Simulation summary

Crystal  Symmetry  Method  Remark  Highest zone-center phonon [cm⁻¹]
TiNbC  I41md  SevenNet-l3i5 (machine-learned potential)  without LO-TO splitting  636